Simulation summary

- the reaction Ti(N(CH3)2)2Cl2* + Al(CH3)2* → Ti(N(CH3)2)2Cl* + Al(CH3)2Cl* on Al-terminated γ-TiAl(110): RPBE//rev-vdW-DF2 (remark: this method puts whole depositions too far uphill) reaction energy (each species adsorbed separately) -0.34 eV
- reaction cyclo[C(C(C)(CH))CHCHCCHCH]* → CHCHC(C(C)(CH))CHCHC* on Ru(10-11): rev-vdW-DF2 (remark: not checked against measurements) reaction energy (each species adsorbed separately) -0.40 eV
- B2(ads) → 2 B(ads) on mixed-terminated (Co/Si) CoSi(100): rev-vdW-DF2 (remark: not checked against measurements; the surface itself rearranges) reaction energy (each species adsorbed separately) 1.82 eV
- AlFI(ads) → AlI(ads) + F(ads) on Al-terminated Al3Ta(110): r2SCAN+rVV10//rev-vdW-DF2 (remark: this method puts whole depositions too far uphill; the surface itself rearranges) reaction energy (each species adsorbed separately) 0.73 eV
- scission of surface-bound CH2CH into surface-bound CH2 and CH on the Al/Co termination of CoAl(110): RPBE//rev-vdW-DF2 (remark: not checked against measurements) reaction energy (each species adsorbed separately) 0.25 eV
- NH3* → NH2* + H* on Ir(111) precovered with 7.8 NH/nm², slab area 1.03 × 10⁻¹⁴ cm² per cell: rev-vdW-DF2 (remark: not checked against measurements) reaction energy (each species adsorbed separately) 0.34 eV
- clean TiN(100), reaction WOCl4 → WOCl3* + Cl*, 1.16 nm² of surface per supercell: rev-vdW-DF2//r2SCAN+rVV10 (remark: not checked against measurements) reaction energy (from the separated reactants to the adsorbed products) -4.43 eV
- reaction Ni(iPr-amd)2* → Ni(CH3CH(CH3)NC(CH2)NCH(CH3)CH3)(iPr-amd)* + H* on Si-terminated NiSi2(111), iPr-amd: N,N'-diisopropylacetamidinate: rev-vdW-DF2 (remark: this method puts whole depositions too far uphill) reaction energy (each species adsorbed separately) -0.52 eV
- hydrogenated silicon-rich silicon nitride (SRN, a-SiN:H, H atomic fraction 13%) represented by Si52N56H16, reaction Si-Si + H2O → Si-OH + H-Si of one molecule with one Si-Si bond, single reaction site chosen for low ETS, 2.6 Å bond, first shell of attacked Si: 2 N and 2 Si, of leaving Si: 1 N and 3 Si, θ at the leaving atom = 109°, 112° and 126° relative to the bond: PBE0-D3(BJ) on r2SCAN+rVV10 geometries (remark: the same calculation in r2SCAN+rVV10 missed its lab check on reaction energies; the glass is a bond-switching model) reaction energy (from the free gas and the empty glass, negative if favourable) -1.22 eV
- reaction Mo(CH2CHCH2)Cp(CO)2* + H* → MoCp(CO)2* + CH3CHCH2* on Mo(111): RPBE//rev-vdW-DF2 (remark: this method puts whole depositions too far uphill) reaction energy (each species adsorbed separately) -1.26 eV
- reaction MoF* + H* → Mo* + HF* on Si-terminated tetragonal MoSi2(112): rev-vdW-DF2 (remark: this method puts whole depositions too far uphill) reaction energy (each species adsorbed separately) 2.06 eV
- *CH3CH2CH3 → *CH3CH2CH2 + *H on the Ni/Si-terminated NiSi(111) facet: rev-vdW-DF2 (remark: not checked against measurements) reaction energy (each species adsorbed separately) -0.87 eV
- reaction Al(EtCp)Cl* → AlCl* + (EtCp)* on Al/Ni-terminated NiAl(110): optB88-vdW//rev-vdW-DF2 (remark: this method puts whole depositions too far uphill) reaction energy (each species adsorbed separately) 0.46 eV
- 4H-SiC(000-1) with all other sites capped by H, reaction SiHCl(g) → SiHCl* (addition to dangling bonds; the Si atom bridges the two sites) at two neighbouring top atoms (bare C and bare C), slab model with a 0.98 nm² lateral cell: HSE06-D3(BJ)//r2SCAN+rVV10 (remark: not checked against measurements) reaction energy (from the separated reactants to the product) -5.16 eV
- Co(CO)(NO)(ads) → Co(CO)(ads) + NO(ads) on CoSi2(111) with Si termination: r2SCAN+rVV10//rev-vdW-DF2 (remark: this method puts whole depositions too far uphill) reaction energy (each species adsorbed separately) -0.10 eV
- otherwise H-terminated Si(110), reaction Ge2H6(g) → GeH3* + GeH3* (dissociative adsorption) at two bonded surface atoms (bare Si and bare Si), slab model with a 1.25 nm² lateral cell: RPBE//r2SCAN+rVV10 (remark: not checked against measurements; other bonds change too; the product isn't quite the equation's) reaction energy (from the separated reactants to the product) -0.24 eV
- reaction C6H6* → cyclo[CCHCHCHCHCH]* + H* on Si-terminated tetragonal WSi2(112): rev-vdW-DF2 (remark: not checked against measurements) reaction energy (each species adsorbed separately) -0.30 eV
- cyclo[CH(O)CH2CH2CHCHCH2CH2CH]* + * → cyclo[CCH2CH2CH(O)CHCH2CH2CH]* + H* over Rh(111): r2SCAN+rVV10//rev-vdW-DF2 (remark: not checked against measurements; the slab's lower magnetic state isn't used) reaction energy (each species adsorbed separately) -0.49 eV
- AlF_ads → Al_ads + F_ads on the (110) surface of tungsten: rev-vdW-DF2 (remark: this method puts whole depositions too far uphill) reaction energy (each species adsorbed separately) 0.79 eV
- clean Si(001)-2×1 whose outermost atomic layer is Ge, reaction S (adatom) + Ge (top layer) → S (top layer) + Ge (adatom) (an adatom's exchange into the top layer), slab model with a 2.36 nm² lateral cell: r2SCAN+rVV10 (remark: not checked against measurements) reaction energy -0.41 eV
- wurtzite-type CoO(0001) surface with a bridging OH coverage of 5.7 nm⁻² (model of the native oxide of Co), reaction RuCp2 → C10H9Ru* + H* (by C-H scission, and then H2O leaves to the gas, taking the surface's OH with it; RuCp2 = bis(cyclopentadienyl)ruthenium), 1.40 nm² of surface per supercell: rev-vdW-DF2//r2SCAN+rVV10 (remark: not checked against measurements; this method nearly closes the oxide's gap) reaction energy (from the separated reactants to the adsorbed products) -0.47 eV, reaction energy (from the separated reactants to the separated products) 0.35 eV, desorption energy of the gaseous product 0.82 eV
- decomposition of surface-bound SiHCl2 to SiHCl* and Cl* on Ru/Si-terminated CsCl-type RuSi (110): optB88-vdW//rev-vdW-DF2 (remark: not checked against measurements) reaction energy (each species adsorbed separately) 0.54 eV
- surface reaction CH3CH(CH3)NC(CH3)NC(CH2)CH2_ads → CH3C(CH3)NC(CH3)NC(CH2)CH2_ads + H_ads on single-crystal Cu(111): r2SCAN+rVV10//rev-vdW-DF2 (remark: not checked against measurements) reaction energy (each species adsorbed separately) 0.79 eV
- hydroxylated monoclinic ZrO2(-111), with 4.5 bridging OH per nm², reaction O-[C3H9Si]* + MoCl5 → O-MoCl4* + [C3H9Si]Cl at a full inhibitor layer of (dimethylamino)trimethylsilane (bound by SiMe3(NMe2) + H* → SiC3H9* + C2H7N; 3.0 per nm²), less one molecule per cell,, 1.33 nm² cell: rev-vdW-DF2//r2SCAN+rVV10 (remark: not checked against measurements; other bonds change too) reaction energy (from the separated reactants to the adsorbed products) -2.54 eV, reaction energy (from the separated reactants to the separated products) -2.10 eV
- fluorinated α-Al2O3(0001) with 15.3 F/nm², ligand transfer F* + AlCl(CH3)2 → Cl* + AlF(CH3)2, which hands Cl to a top Al atom (originally bonded to 3 O and 3 F; already with 1 Cl in place of as many F), periodic surface cell, 1.37 nm² in area: HSE06-D3(BJ)//r2SCAN+rVV10 (remark: not checked against measurements; a surface atom is also pulled from its site; the product has a lower form) reaction energy (from the separated reactants to the separated products) 2.10 eV, desorption energy of the gaseous product 1.59 eV
- β-Si3N4(0001) functionalized with Si-H (6.0 nm⁻²) and NH (6.0 nm⁻²), reaction Si-H* + BuSH → Si-SBu* + H2 (BuSH = butanethiol), 1.50 nm² of surface per supercell: HSE06-D3(BJ)//r2SCAN+rVV10 (remark: not checked against measurements) reaction energy (from the separated reactants to the adsorbed products) -0.84 eV, reaction energy (from the separated reactants to the separated products) -0.76 eV, desorption energy of the gaseous product 0.08 eV
- organosilicate glass (SiCOH) with one methyl group to three Si (modelled as Si30C10O55H30), reaction Si-CH3 + HCl → Si-Cl + CH4 of one molecule with one Si-CH3 bond, at one 1.84 Å bond picked for a low transition state, with the attacked Si bonded to 3 O and 1 C, and the leaving C to 3 H and 1 Si at angles of 110°, 111° and 112° to the bond: r2SCAN on r2SCAN+rVV10 geometries (remark: the same calculation in r2SCAN+rVV10 missed its lab check on reaction energies; the glass is a bond-switching model) reaction energy (from the free gas and the empty glass, with the by-product removed to the gas, negative if favourable) -1.03 eV
- organosilicate glass (SiCOH) with 25% of the bridging O atoms replaced by CH2 (Si32C16O48H32 supercell), reaction Si-C + HCl → Si-Cl + H-C of one molecule with one Si-C bond, attack at the Si of one SiO2C2 unit, 1.86 Å bond taken as typical, leaving C attached to 2 H and 2 Si at 107°, 110° and 115° to this bond: rev-vdW-DF2 on r2SCAN+rVV10 geometries (remark: the same calculation in r2SCAN+rVV10 missed its lab check on reaction energies; the glass is a bond-switching model) reaction energy (from the free gas and the empty glass, negative if favourable) 0.28 eV
- *Al(C2H5)2Cl → *Al(C2H5)2 + *Cl on the Al/Ir-terminated IrAl(110) facet: rev-vdW-DF2 (remark: this method puts whole depositions too far uphill) reaction energy (each species adsorbed separately) 0.21 eV
- splitting of surface-bound Ta(NH)Cl3 into surface-bound TaCl3 and NH on the nitrogen-terminated (10-11) face of the epsilon phase of TaN: rev-vdW-DF2 (remark: this method puts whole depositions too far uphill) reaction energy (each species adsorbed separately) -0.02 eV
- CH3NH(ads) → CH2NH(ads) + H(ads) on Al-terminated Al3Ti(110): optB88-vdW//rev-vdW-DF2 (remark: not checked against measurements) reaction energy (each species adsorbed separately) 0.81 eV
- the reaction PO* → O* + P* on Si-terminated NbSi2(10-12): rev-vdW-DF2 (remark: not checked against measurements; the surface itself rearranges) reaction energy (each species adsorbed separately) -1.55 eV